Simulation summary

gaseous Ru(CO)3(PMe3)⁺, doublet, cation of: tricarbonyl(trimethylphosphine)ruthenium
functional: ωB97X-D3(BJ)
min. Ru-C distance (centre to ligand): 1.972 angstrom
largest Ru–C separation between centre and ligand: 1.983 angstrom
distance between Ru and P: 2.378 angstrom
minimum C-Ru-C angle: 92 degrees
max. bond angle C-Ru-C: 176 degrees
smallest C–Ru–P valence angle: 87 degrees

amorphous HfO2 with 6.7 OH/nm², reaction O-H* + Hf(MeCp)2Me(OMe) → O-Hf(MeCp)2Me* + MeOH (Hf(MeCp)2Me(OMe) = methoxo(methyl)bis(methylcyclopentadienyl)hafnium) at a full inhibitor layer of aniline (bound by aniline + OH* → C6H6N* + H2O; 4.2 per nm²), surface cell area 1.19 nm²
functional: HSE06-D3(BJ)//r2SCAN+rVV10
remark: not checked against measurements; a surface atom is drawn up, over an unknown barrier; from a constrained structure, not a true saddle; one patch of a glass that a learned potential made
ΔE‡ relative to the separated reactants: 2.98 eV
transition-state energy relative to the adsorbed state: 3.83 eV
inhibitor-induced shift in transition-state energy (inhibited minus uninhibited surface, each at its best site): 3.83 eV

pristine Mo(110), MoCl5 adsorbed on a full inhibitor layer of butylphosphonic acid (bound by BuPO3H2 → PC4H10O3* + ½ H2; 5.9 per nm²), less one molecule per cell,, surface cell area 1.54 nm²
functional: transition-state theory on optB88-vdW//r2SCAN+rVV10
remark: not checked against measurements; each molecule is taken to wait as the bound ion; the adsorbed precursor is ionized, so this holds only at about one per cell; the reference layer relaxed to a lower form; with estimated vibrations
Arrhenius Ea for molecular desorption at 400 °C: 1.98 eV
common logarithm of k_des in s⁻¹ for the molecularly adsorbed species leaving intact at 250 °C: -2.3
common logarithm of k_des in s⁻¹ for the molecularly adsorbed species leaving intact at 400 °C: 2.0
common logarithm of k_des in s⁻¹ for the molecularly adsorbed species leaving intact at 550 °C: 4.7

NiCp2 adsorbed on fluorinated α-Al2O3(0001), with 15.3 bridging F per nm², molecularly adsorbed at 0.73 per nm²
functional: r2SCAN+rVV10
adsorbate net charge from Bader analysis: 0.02 e
vacuum level shift upon adsorption: 0.00 eV
adsorbate spin magnetic moment from Hirshfeld partitioning (absolute value): 1.96 μB

underdense amorphous InGaZnO4 of density 5.24 g/cm³, O atom (bonded to 2 Ga and 1 Zn; 3.11 Å from the defect) at interstitial H (charge +1; as a hydroxyl; nearest metals Ga at 2.4 Å, In at 2.6 Å, Zn at 3.2 Å, Zn at 3.4 Å and Ga at 3.8 Å)
functional: LAK on r2SCAN geometries
remark: such values missed their lab check; a learned potential made the glass; the structure isn't a minimum in HSE06; the sign means little, as η is near 1
¹⁷O quadrupole coupling C_Q (eQV_zz/h): 4.61 MHz

rearranged form of bare C54-TiSi2(001), after adsorbing 23.0 H per nm², removal of one surface atom as SiH4(g), 1.57 nm² supercell
functional: RPBE//r2SCAN+rVV10
remark: not checked against measurements; a rebuilt layer, which a real surface needn't reach; an upper bound
lowest-energy removal cost among the sites examined, any ligands taken off the surface: 0.08 eV

gaseous Si(CH2tBu)(OMe)3, name: trimethoxy(neopentyl)silane
functional: ωB97M-V without VV10//ωB97X-D3(BJ)
remark: not checked against measurements
orientationally averaged static electronic polarizability: 19.8 Å³

Si0.5Ge0.5(100)-(2×1), with one H on each dimer atom, reaction Ge-H* + HfCl4 → Ge-HfCl3* + HCl, 1.22 nm² cell, gas at 10 Pa
functional: transition-state theory on rev-vdW-DF2//r2SCAN+rVV10
remark: this method missed its lab check on sticking probabilities; one random arrangement of the alloy; with estimated vibrations
log10 of the surface reaction rate constant relative to the adsorbed state, k in s⁻¹, T = 250 °C: 0.2

β-Si3N4(0001) with 6.0 OH and 6.0 NH per nm², carrying the product of O-H* + MoO2(acac)2 → O-MoO2(acac)* + Hacac, H2 adsorbed, surface cell area 1.50 nm²
functional: rev-vdW-DF2//r2SCAN+rVV10
remark: not checked against measurements; the slab has a lower form
adsorption energy for molecular (undissociated) adsorption, negative if favorable: -0.04 eV

cubic Cu in Fm-3m, stretched along [111] with all other stress components relaxed to a constant 4 GPa hydrostatic pressure, stress and strain in excess of their hydrostatic values
functional: r²SCAN
remark: past the first instability in r2SCAN
ΔV/V0 at 12.5% tensile strain: 7.6 %
ΔV/V0 at 15% tensile strain: 9.4 %
ΔV/V0 at 17.5% tensile strain: 11.1 %
ΔV/V0 at 18.1% tensile strain: 11.6 %
ΔV/V0 at 18.8% tensile strain: 12.1 %
ΔV/V0 at 20% tensile strain: 13.1 %

wurtzite ZnO, vacant Zn site (VZn), charge 0, spin 1, about Cs symmetry, nucleus: O with 3 Zn at 1.89 to 1.90 Å, 3.51 Å from the atom with the most spin
functional: HSE
¹⁷O A-tensor eigenvalue of smallest magnitude: 0.25 MHz
intermediate-magnitude principal value of the ¹⁷O hyperfine tensor: -0.62 MHz
¹⁷O HFC principal value Aii (greatest in magnitude): -10.4 MHz
A_iso^core(¹⁷O): 3.22 MHz

w-AlN, H replacing N (HN)
functional: r²SCAN
remark: this charge state isn't settled; may be far off, from a poor partition
QTAIM charge of the H atom with the defect in the -2 charge state: -0.99 e

wurtzite Al0.67Sc0.33N containing 8.33 at.% yttrium relative to total cations, (0001) film, equibiaxial strain 0%, one SQS realization (Al28Sc16Y4N48), lowest unconstrained path found for polarization switching in 48 f.u.
functional: r²SCAN
remark: not checked against measurements
ferroelectric switching barrier: 65.4 meV per formula unit

amorphous In-Ga oxide (In:Ga = 3:1), In atom (bonded to 6 O; 3.86 Å from the defect) at an O vacancy holding two H (charge 0; as two H on metals; the missing O was bonded to 3 In; nearest metals In at 1.9 Å, In at 2.1 Å, In at 2.1 Å, In at 3.7 Å and In at 3.7 Å)
functional: r²SCAN
remark: not checked against measurements; a learned potential made the glass; with the core hole its sign may differ
initial-state In 1s core-level shift (CLS) from the mean In binding energy in the defect-free film: -0.27 eV
initial-state In 1s core-level binding energy shift relative to the same atom in the defect-free structure: 0.04 eV

gas-phase dissociative electron attachment e⁻ + HfCl3(OEt) → HfCl2(OEt) + Cl⁻
functional: ωB97M-V//ωB97X-D3(BJ)
remark: not checked against measurements
Eth (thermochemical, 0 K): 1.72 eV

amorphous Ta2O5 with 4.7 OH/nm², reaction O-H* + Ru(C6H6)(chd) → O-Ru(chd)(C6H6·H)* (Ru(C6H6)(chd) = (benzene)(1,3-cyclohexadiene)ruthenium), 1.27 nm² slab cell, gas phase at 10 Pa
functional: transition-state theory on rev-vdW-DF2//r2SCAN+rVV10
remark: this method missed its lab check on sticking probabilities; a lower path may exist; one patch of a glass that a learned potential made; the slab has a lower form; with estimated vibrations
log10 of the surface reaction rate constant relative to the adsorbed state, k in s⁻¹, T = 250 °C: -0.4

cubic Rh in Fm-3m, B step (close-packed, with a triangular microfacet) on the (111) surface, vicinal model: unreconstructed (221), single-height steps, terrace width = 7.7 Å
functional: LDA on rescaled PBEsol geometries
remark: such dipoles came out smaller than the few measured ones
dipole moment per step-edge period μ_step (positive for a work function decrease): 0.191 D

hexagonal Ru (20-23) surface in P63/mmc, vicinal, unreconstructed, terrace plane: (10-11), terrace termination: short d12, edge termination: 2nd lowest PBEsol energy, min. CN: 7 (Ru)
functional: LDA on rescaled PBEsol geometries
remark: not checked against measurements
surface energy per unit area: 3.74 J m⁻²

gaseous TiCl(NH2), name: amidochlorotitanium
functional: ωB97M-V//ωB97X-D3(BJ)
2S+1 (ground state): 3

Mo(NH2)I* dissociation to MoI* + NH2* on β-Mo2N(001) (Mo/N termination)
functional: harmonic transition-state theory on optB88-vdW//rev-vdW-DF2
remark: the same calculation in rev-vdW-DF2 missed its lab check on barriers; the program warned about an electronic state
log10 of the forward rate coefficient in s⁻¹ at 200 °C: 1.1
log10 of the forward rate coefficient in s⁻¹ at 300 °C: 3.2
log10 of the forward rate coefficient in s⁻¹ at 400 °C: 4.7

a-Al2O3 between two Mo(110) contacts (6.2 extra O/nm²), O atom (bonded to 3 Al at 1.76 to 2.03 Å; 2.7 Å from the defect's centre; 5.3 Å into the amorphous Al2O3 from the electrode's outer plane) at interstitial O (3.5 Å into the amorphous Al2O3 from the electrode's outer plane) in a stack
functional: PBEsol ΔSCF on r2SCAN geometries
remark: atoms' shifts narrowly missed their lab check; one small model of the interface; the stack has a lower, rebuilt form; includes a wider rearrangement of the stack
O 1s core-level shift relative to the same atom in the defect-free structure: -0.61 eV
initial-state term of ΔEB(O 1s) relative to the same atom in the defect-free model: -0.56 eV
final-state contribution to the O 1s core-level shift relative to the same atom without the defect: -0.05 eV

zincblende AlP in F-43m, Mg interstitial defect (Mg_i), chemical potentials referenced to the elemental phases
functional: rev-vdW-DF2 with HSE06 band edges
remark: a lower state may be missing; not checked against measurements
defect formation enthalpy with the Fermi energy at midgap: 1.14 eV
most stable charge state with the Fermi level at midgap: 2 e

α-cristobalite SiO2(101) surface with 4.9 single silanol groups per nm², C atom (in C5H15N2Si; bonded to 3 H and Si) of the adsorbed product of the step O-H* + SiMe2(NMe2)2 → O-SiMe(NMe2)2* + CH4, areal coverage of 0.61 per square nanometer
functional: PBEsol ΔSCF on r2SCAN+rVV10 geometries
remark: its lab check passed, but had no case like this; the product may have lower forms
C 1s XPS binding energy referred to the vacuum level of the surface before adsorption and calibrated to a single measured peak: 289.82 eV

the asymmetric 61.9° grain boundary (1 -5 5)/(-7 -1 1) (Σ17) in CsCl-type RuAl
functional: r2SCAN + Landauer transport
remark: this method missed its lab check on pure metals' clean boundaries; a lower structure may exist; may not be converged
RA product: 2.15 fΩ m²
mean electron reflectance with the (1 -5 5) grain as the incident side: 74.8 %
mean electron reflectance with the (-7 -1 1) grain as the incident side: 73.1 %
conductance per area from the Landauer formula: 0.3444 ×10¹⁵ S/m²

tetragonal MoSi2 in I4/mmm, Zn replacing Mo (ZnMo)
functional: r²SCAN
remark: not checked against measurements; may not be converged with the cell's size
heat of solution of zinc (references: bulk Zn and bulk Mo): 4.15 eV

gas-phase dissociative electron attachment e⁻ + Ru(PhEt)(chd) → Ru(PhEt)⁻ + chd, PhEt: ethylbenzene, chd: 1,3-cyclohexadiene
functional: r2SCAN-D4//ωB97X-D3(BJ)
remark: not checked against measurements
Eth (thermochemical, 0 K): 3.09 eV

tetragonal YCo2B2 in I4/mmm, orientation-averaged, single crystal, diffuse surface scattering (p = 0)
functional: r2SCAN + a Boltzmann size-effect model
remark: not checked against measurements; its bulk resistivity comes from a calculation that missed its lab check
thin-film resistivity at 295 K and 5 nm thickness: 27.8 μΩ·cm
thin-film resistivity at 295 K and 10 nm thickness: 20.4 μΩ·cm
thin-film resistivity at 295 K and 20 nm thickness: 16.5 μΩ·cm
thin-film resistivity at 295 K and 50 nm thickness: 14.2 μΩ·cm

tetragonal (P42/nmc) ZrO2 doped with Si on 3.12% of the cation sites, plus uncompensated vacancies on 1.56% of the O sites, fully relaxed Zr31SiO63 supercell, one special quasi-random structure
functional: HSE06 on r2SCAN+rVV10 geometries
remark: not checked against measurements
E_HOMO − E_HOMO(polar Pca2_1 phase), anion-aligned: -0.29 eV
conduction-band-minimum shift from the polar Pca21 phase's value, anion-aligned: -0.07 eV

the gas-phase dissociative electron attachment e⁻ + WOI2 → WOI⁻ + I
functional: ωB97M-V//ωB97X-D3(BJ)
remark: not checked against measurements; a ground state's spin is unsure
Eth (thermochemical, 0 K): 1.26 eV

clean Si(111)-2×2 with adatoms, band of the symmetric B-H stretch of BH2 bonded to Si (one mode per cell) at the reacting site after the step BH3(g) → BH2* + H* (at an adatom and the nearest rest atom (bare Si and bare Si)), 1.5 nm² surface cell
functional: rev-vdW-DF2
remark: the product may have lower forms
ω_harm: 2498 1/cm

amorphous InGaZnO_x (In/Ga/Zn molar ratio 2/1/3), O atom (bonded to 2 In and 1 Ga; 3.77 Å from the defect) at interstitial H (charge +1; as a hydroxyl; nearest metals Zn at 2.4 Å, Zn at 2.4 Å, In at 2.7 Å, In at 2.8 Å and In at 2.8 Å)
functional: LAK on r2SCAN geometries
remark: such values missed their lab check; a learned potential made the glass
¹⁷O quadrupole coupling C_Q (eQV_zz/h): 4.48 MHz

Zr(NEtMe)4 adsorbed on bare Ge(100), with buckled dimers (p(2×2)), molecularly adsorbed at 0.39 per nm²
functional: r2SCAN+rVV10
slab deformation energy: 0.86 eV
adsorbate deformation energy: 2.37 eV
interaction energy of the deformed adsorbate and surface: -6.04 eV
E_ads,nl (nonlocal dispersion part of the adsorption energy): -1.06 eV